Simulation summary

We ran B3LYP+SOC on MgB2SeS3 [Cm] (remark: doubtful: it includes the strain energy of another functional's geometry) and found that its energy of mixing from MgB2S4 and MgB2Se4 in the I4/m structure is 3.999 meV/atom.